First-principles data

formula; space group; functional; static dielectric constant
CsK2Ac3Te6; C2/m; DFT-PBEsol; 12.5
Li2BF5; I41/amd; DFT-PBEsol; 5.9